First-principles data

According to r²SCAN+rVV10, orthorhombic CaSnO3 [Pnma, No. 62] has a net magnetization of 0.00 μB per atom.
According to r2SCAN, rhombohedral RbBO2 [R-3c, No. 167] has a net magnetization of 0.00 μB per atom.
At the HSE06 level, cubic Cs2PbZnF6 [Fm-3m, No. 225] shows a net magnetization of 0.00 μB per atom.
At the PBE level, orthorhombic LiAlS2 [Ibam, No. 72] shows a net magnetization of 0.00 μB per atom.
According to r2SCAN, rhombohedral CsUF6 [R-3, No. 148] (remark: the magnetic order is undecided) has a net magnetization of 0.12 μB per atom.
According to r2SCAN, tetragonal Gd2Os2O11 [I4/mmm, No. 139] has a net magnetization of 0.00 μB per atom.
According to r2SCAN, triclinic Ag3HgVO4 [P1, No. 1] has a net magnetization of 0.00 μB per atom.
At the PBE level, orthorhombic Ca2CuSi3 [Fmmm, No. 69] shows a net magnetization of 0.00 μB per atom.
According to PBE, cubic CsNbN2 [Fd-3m, No. 227] has a net magnetization of 0.00 μB per atom.
According to HSE06+D3, rhombohedral VF3 [R-3c, No. 167] has a net magnetization of 0.00 μB per atom.
According to r2SCAN, rhombohedral KTcF6 [R-3, No. 148] has a net magnetization of 0.25 μB per atom.
At the PBE+U level, orthorhombic Ni2PtO4 [Cmmm, No. 65] shows a net magnetization of 0.00 μB per atom.